DFT results

Task: estimate the rev-vdW-DF2//r2SCAN+rVV10 result for the reaction HF(g) → HF(surface, split or whole) on initially bare rutile SnO2(110), after adsorbing 7.0 HF per nm² (1.29 nm² cell) (remark: not checked against measurements; sensitive to the slab's thickness).
Answer: mean energy change of the reaction on going from zero to this coverage -1.39 eV and mean differential reaction energy over the coverage step from 4.7 per nm² to this coverage -0.59 eV

Q: What does RPBE//r2SCAN+rVV10 give for the reaction 1/2 S2(g) → S(surface) on Rh(100) + 13.9 S/nm² (adsorbed on the bare surface) (1.15 nm² cell) (remark: r2SCAN+rVV10 missed its lab check; a rebuilt layer, which a real surface needn't reach; r2SCAN+rVV10's magnetism here may be an artefact)?
A: The mean energy change of the reaction on going from zero to this coverage is -1.75 eV and the mean differential reaction energy over the coverage step from 10.5 per nm² to this coverage is -0.76 eV.

Q: What does r2SCAN+rVV10 give for the reaction O(surface) + H2S(g) → S(surface) + H2O(g) on initially bare rutile GeO2(110), after replacing 3.7 O per nm² by S (1.07 nm² cell) (remark: not checked against measurements; a rebuilt layer, which a real surface needn't reach; sensitive to the slab's thickness)?
A: The mean energy change of the reaction on going from zero to this coverage is 0.20 eV and the mean differential reaction energy over the coverage step from 2.8 per nm² to this coverage is 0.40 eV.

Task: estimate the (RPA+rSE)@PBEsol//r2SCAN+rVV10 result for the reaction HF(g) → HF(surface, split or whole) on AlN(0001), with three F for every four top Al atoms, after adsorbing 2.0 HF per nm² (1.00 nm² cell) (remark: not checked against measurements; a rebuilt layer, which a real surface needn't reach; the polar slab has an unscreened field).
Answer: mean energy change of the reaction on going from zero to this coverage -2.06 eV

Task: estimate the RPBE//r2SCAN+rVV10 result for the reaction NH2(surface) + HF(g) → F(surface) + NH3(g) on GaN(10-10), with one NH2 on each top Ga and one H on each top N, after replacing 2.0 NH2 per nm² by F (0.99 nm² cell) (remark: not checked against measurements).
Answer: mean energy change of the reaction on going from zero to this coverage -1.10 eV and mean differential reaction energy over the coverage step from 1.0 per nm² to this coverage -1.10 eV

Q: What does HSE06//r2SCAN+rVV10 give for the reaction HCl(g) → HCl(surface, split or whole) on m-WO₃(001), initially bare, θ(HCl) = 1.8 nm⁻² (1.08 nm² cell) (remark: not checked against measurements)?
A: The mean energy change of the reaction on going from zero to this coverage is -0.44 eV and the mean differential reaction energy over the coverage step from 0.9 per nm² to this coverage is -0.65 eV.

Q: What does r2SCAN+rVV10 give for the reaction 1/2 Cl2(g) → Cl(surface) on Au(100) + 5.9 Cl/nm² (adsorbed on the bare surface) (1.34 nm² cell) (remark: this method missed its lab check)?
A: The mean energy change of the reaction on going from zero to this coverage is -1.49 eV and the mean differential reaction energy over the coverage step from 3.0 per nm² to this coverage is -1.39 eV.

Task: estimate the rev-vdW-DF2//r2SCAN+rVV10 result for the reaction 1/2 O2(g) → O(surface) on initially bare Ir(111), after adsorbing 15.7 O per nm² (0.76 nm² cell) (remark: r2SCAN+rVV10 missed its lab check; a rebuilt layer, which a real surface needn't reach).
Answer: mean energy change of the reaction on going from zero to this coverage -1.22 eV and mean differential reaction energy over the coverage step from 11.8 per nm² to this coverage -0.59 eV

Q: What does RPBE//r2SCAN+rVV10 give for the reaction HF(g) → HF(surface, split or whole) on H-terminated 2×1 diamond(100) surface (one H per dimer atom) carrying 2.0 adsorbed HF per nm² (1.01 nm² cell) (remark: r2SCAN+rVV10 missed its lab check on metals; a rebuilt layer, which a real surface needn't reach)?
A: The mean energy change of the reaction on going from zero to this coverage is 0.77 eV and the mean differential reaction energy over the coverage step from 1.0 per nm² to this coverage is -0.15 eV.

Q: What does r2SCAN+rVV10 give for the reaction O(surface) + 1/2 S2(g) → S(surface) + 1/2 O2(g) on initially bare rutile TiO2(110), after replacing 0.9 O per nm² by S (1.15 nm² cell) (remark: not checked against measurements; sensitive to the slab's thickness)?
A: The mean energy change of the reaction on going from zero to this coverage is 2.35 eV.

Task: estimate the r2SCAN+rVV10 result for the reaction Cl(g) → Cl(surface) on initially clean Si(111)-(2×2) adatom–rest-atom surface after adsorption of 15.6 Cl atoms per nm² (1.53 nm² cell) (remark: this method missed its lab check on metals; a rebuilt layer, which a real surface needn't reach).
Answer: mean energy change of the reaction on going from zero to this coverage -3.36 eV

Task: estimate the r2SCAN+rVV10 result for the reaction HCl(g) → HCl(surface, split or whole) on rearranged form of α-cristobalite SiO2(101) with NH2, after adsorbing 1.2 HCl per nm² (1.63 nm² cell) (remark: not checked against measurements; the surface is metastable, as it has a lower form).
Answer: mean energy change of the reaction on going from zero to this coverage -0.94 eV and mean differential reaction energy over the coverage step from 0.6 per nm² to this coverage -1.18 eV

Task: estimate the RPBE//r2SCAN+rVV10 result for the reaction H(surface) + HF(g) → F(surface) + H2(g) on F-for-H exchanged 4H-SiC(0001̄) (1.0 per nm²) starting from one H on every top C (0.98 nm² cell) (remark: r2SCAN+rVV10 missed its lab check on metals; on the hexagonally stacked one of this polytype's two terraces).
Answer: mean energy change of the reaction on going from zero to this coverage 1.44 eV

Q: What does rev-vdW-DF2//r2SCAN+rVV10 give for the reaction HCl(g) → HCl(surface, split or whole) on initially bare a-HfO₂ with 7.5 HCl adsorbed per nm² (1.20 nm² cell) (remark: not checked against measurements; a rebuilt layer, which a real surface needn't reach; one patch of a glass that a learned potential made)?
A: The mean differential reaction energy over the coverage step from 5.0 per nm² to this coverage is -0.68 eV.

Q: What does rev-vdW-DF2//r2SCAN+rVV10 give for the reaction O(surface) + 2 HCl(g) → 2 Cl(surface) + H2O(g) on initially clean MgO(100) with 5.7 nm⁻² of O replaced, each by 2 Cl (1.41 nm² cell) (remark: not checked against measurements; a rebuilt layer, which a real surface needn't reach)?
A: The mean differential reaction energy over the coverage step from 2.8 per nm² to this coverage is -0.97 eV.

Task: estimate the RPBE//r2SCAN+rVV10 result for the reaction HCl(g) → Cl(surface) + 1/2 H2(g) on Cl/In₀.₅Ga₀.₅As(110) with 11.0 Cl atoms nm⁻² adsorbed on the originally clean surface (1.46 nm² cell) (remark: r2SCAN+rVV10 missed its lab check on metals; a rebuilt layer, which a real surface needn't reach; the alloy is an ordered stand-in).
Answer: mean energy change of the reaction on going from zero to this coverage -0.38 eV

Task: estimate the rev-vdW-DF2//r2SCAN+rVV10 result for the reaction O(surface) + H2S(g) → S(surface) + H2O(g) on initially bare amorphous Al2O3, after replacing 0.9 O per nm² by S (1.11 nm² cell) (remark: not checked against measurements; one patch of a glass that a learned potential made).
Answer: mean energy change of the reaction on going from zero to this coverage 0.21 eV

Q: What does r2SCAN+rVV10 give for the reaction O(surface) + H2S(g) → S(surface) + H2O(g) on initially bare tetragonal SrTiO3(001), SrO-ended, after replacing 7.4 O per nm² by S (1.21 nm² cell) (remark: not checked against measurements; a rebuilt layer, which a real surface needn't reach)?
A: The mean energy change of the reaction on going from zero to this coverage is -0.24 eV and the mean differential reaction energy over the coverage step from 5.0 per nm² to this coverage is 0.79 eV.

Task: estimate the RPBE//r2SCAN+rVV10 result for the reaction F(g) → F(surface) on F/GaAs(110) with 4.4 F atoms nm⁻² adsorbed on the originally clean surface (1.35 nm² cell) (remark: r2SCAN+rVV10 missed its lab check on metals; a rebuilt layer, which a real surface needn't reach).
Answer: mean energy change of the reaction on going from zero to this coverage -4.06 eV

Task: estimate the HSE06//r2SCAN+rVV10 result for the reaction HBr(g) → HBr(surface, split or whole) on hexagonal La₂O₃(0001) + 1.7 HBr/nm² (adsorbed on the bare surface) (1.20 nm² cell) (remark: not checked against measurements).
Answer: mean energy change of the reaction on going from zero to this coverage -2.04 eV and mean differential reaction energy over the coverage step from 0.8 per nm² to this coverage -2.19 eV

Task: estimate the rev-vdW-DF2//r2SCAN+rVV10 result for the reaction H2S(g) → S(surface) + H2(g) on Mo(211) + 2.1 S/nm² (adsorbed on the bare surface) (0.97 nm² cell) (remark: r2SCAN+rVV10 missed its lab check; r2SCAN+rVV10's magnetism here may be an artefact).
Answer: mean energy change of the reaction on going from zero to this coverage -2.82 eV

Q: What does RPBE//r2SCAN+rVV10 give for the reaction O(g) → O(surface) on Ge(111) with a full H monolayer, one per outermost Ge, plus 0.8 adsorbed O per nm² (1.25 nm² cell) (remark: r2SCAN+rVV10 missed its lab check on metals)?
A: The mean energy change of the reaction on going from zero to this coverage is -5.16 eV.

Q: What does r2SCAN+rVV10 give for the reaction OH(surface) + 1/2 Br2(g) → Br(surface) + 1/2 O2(g) + 1/2 H2(g) on β-phase Si₃N₄(0001) with 6.0 nm⁻² OH and 6.0 nm⁻² NH, with 4.0 nm⁻² OH exchanged for Br (1.50 nm² cell) (remark: not checked against measurements; the starting surface has a lower form)?
A: The mean energy change of the reaction on going from zero to this coverage is 2.29 eV.

Q: What does rev-vdW-DF2//r2SCAN+rVV10 give for the reaction 1/2 Br2(g) → Br(surface) on initially bare CoSi2(111), ending in a Si-Co-Si trilayer, after adsorbing 0.9 Br per nm² (1.10 nm² cell) (remark: not checked against measurements)?
A: The mean energy change of the reaction on going from zero to this coverage is -1.63 eV.

Task: estimate the rev-vdW-DF2//r2SCAN+rVV10 result for the reaction 1/2 F2(g) → F(surface) on Ag(111) + 13.9 F/nm² (adsorbed on the bare surface) (0.86 nm² cell) (remark: r2SCAN+rVV10 missed its lab check; a rebuilt layer, which a real surface needn't reach).
Answer: mean energy change of the reaction on going from zero to this coverage -2.21 eV and mean differential reaction energy over the coverage step from 10.4 per nm² to this coverage -2.03 eV

Task: estimate the r2SCAN+rVV10 result for the reaction H2S(g) → S(surface) + H2(g) on W(110) + 10.6 S/nm² (adsorbed on the bare surface) (0.85 nm² cell) (remark: this method missed its lab check).
Answer: mean energy change of the reaction on going from zero to this coverage -2.52 eV

Q: What does RPBE//r2SCAN+rVV10 give for the reaction 1/2 H2(g) → H(surface) on initially bare Si0.5Ge0.5(100), with buckled dimers (p(2×2)), after adsorbing 3.3 H per nm² (1.23 nm² cell) (remark: r2SCAN+rVV10 missed its lab check on metals; one random arrangement of the alloy)?
A: The mean energy change of the reaction on going from zero to this coverage is -0.58 eV and the mean differential reaction energy over the coverage step from 1.6 per nm² to this coverage is -0.61 eV.

Task: estimate the r2SCAN+rVV10 result for the reaction N(surface) + 3 HCl(g) → 3 Cl(surface) + NH3(g) on initially clean NbN(100) with 5.2 nm⁻² of N replaced, each by 3 Cl (0.78 nm² cell) (remark: not checked against measurements; a rebuilt layer, which a real surface needn't reach; the slab may be too thin).
Answer: mean energy change of the reaction on going from zero to this coverage -2.49 eV and mean differential reaction energy over the coverage step from 2.6 per nm² to this coverage -1.34 eV

Task: estimate the RPBE//r2SCAN+rVV10 result for the reaction 1/2 O2(g) → O(surface) on rearranged form of bare C54-TiSi₂(001), after adsorbing 23.0 O per nm² (1.57 nm² cell) (remark: not checked against measurements; a rebuilt layer, which a real surface needn't reach).
Answer: mean energy change of the reaction on going from zero to this coverage -3.68 eV and mean differential reaction energy over the coverage step from 15.3 per nm² to this coverage -3.78 eV

Q: What does r2SCAN+rVV10 give for the reaction O(surface) + F2(g) → 2 F(surface) + 1/2 O2(g) on F-modified m-ZrO₂(001) with 7.5 nm⁻² bridge-bonded F, after 2:1 F-for-O substitution of 2.8 O nm⁻² (1.07 nm² cell) (remark: not checked against measurements; a rebuilt layer, which a real surface needn't reach)?
A: The mean energy change of the reaction on going from zero to this coverage is -4.91 eV.

Task: estimate the rev-vdW-DF2//r2SCAN+rVV10 result for the reaction I(g) → I(surface) on I/InP(110) with 10.9 I atoms nm⁻² adsorbed on the originally clean surface (1.47 nm² cell) (remark: r2SCAN+rVV10 missed its lab check on metals; a rebuilt layer, which a real surface needn't reach).
Answer: mean energy change of the reaction on going from zero to this coverage -2.07 eV

Task: estimate the rev-vdW-DF2//r2SCAN+rVV10 result for the reaction HF(g) → F(surface) + 1/2 H2(g) on F/HfN(100) with 14.7 F atoms nm⁻² adsorbed on the originally clean surface (0.81 nm² cell) (remark: not checked against measurements; a rebuilt layer, which a real surface needn't reach; r2SCAN+rVV10's magnetism here may be an artefact).
Answer: mean energy change of the reaction on going from zero to this coverage -1.93 eV